Simulation summary

* HfO2/SiO2/strained-Si0.75Ge0.25(001) stack (Si in-plane lattice parameter), O atom (bonded to 2 Si at 1.62 to 1.64 Å with an angle of 132°; 4.2 Å from the defect's centre; 0.9 Å into the amorphous SiO2 from the Si0.75Ge0.25/SiO2 interface at the channel's upper face) at a Si vacancy with added 2 H (charge 0; 2.5 Å into the Si0.75Ge0.25 from the Si0.75Ge0.25/SiO2 interface at the channel's upper face) in a stack: PBEsol ΔSCF on HSE06 geometries (remark: atoms' shifts narrowly missed their lab check; one small model of the interface; the alloy is an ordered stand-in) defect-induced shift in the O 1s binding energy of the same atom -0.02 eV, O 1s core-level shift in the initial-state approximation, with respect to the same atom in the absence of the defect -0.01 eV, O 1s ΔBE, final-state part (with defect minus without, same atom) -0.01 eV
* glassy Ga2O3, O atom (of those within 4 Å) whose 1s level changes most at an O vacancy holding one H (charge -1; with two electrons trapped on metals): HSE06 ΔSCF on r²SCAN geometries (remark: not checked against measurements; a learned potential made the glass; without the cell's charged background, about 0.2 eV higher per unit of positive charge; some sites aren't minima in HSE06; some sites include a lasting rearrangement of the glass) O 1s ⟨ΔE_b⟩ over 27 sites (zero at the mean O binding energy of the film without defects) -0.35 eV, O 1s core-level shift (CLS) from the mean O 1s BE of the defect-free film, minimum across 27 sites -1.19 eV, O 1s core-level binding energy shift relative to the O average in the defect-free film (maximum over 27 sites) 0.68 eV, mean O 1s binding energy of the 4 sites bound to 2 Ga minus that of all O atoms in the defect-free film -0.80 eV, mean O 1s binding energy of the 22 sites bound to 3 Ga minus that of all O atoms in the defect-free film -0.32 eV